* K3Pm2DyS6 (space group No. 12): r2SCAN+rVV10 electron effective mass along b 0.50 m₀, effective mass of electrons along the crystallographic a axis 0.50 m₀, out-of-plane (⊥ ab) electron effective mass m* 0.72 m₀
* Ti3Ag (space group No. 129): r2SCAN Ti 3d partial density of states at the Fermi level per eV per Ti atom 1.09, Ag 4d partial density of states at the Fermi level per eV per Ag atom 0.045
* BaCoP2O7 (space group No. 2): r2SCAN+U EFG Vzz (Ba) -6.99 ×10²¹ V/m², EFG asymmetry parameter η at the Ba site 0.99, magnitude of e²qQ/h at the Ba site 39.9 MHz, frequency of the uppermost Ba NQR line 22.9 MHz, EFG Vzz (Co) 8.84 ×10²¹ V/m², EFG asymmetry parameter η at the Co site 0.72
* Rb3Na2I3Cl2 (space group I4/mmm): r2SCAN+rVV10 mean Bader atomic volume of rubidium 30.6 Å³, mean Bader atomic volume of sodium 10.5 Å³, mean Bader atomic volume of iodine 66.3 Å³, mean Bader atomic volume of chlorine 39.7 Å³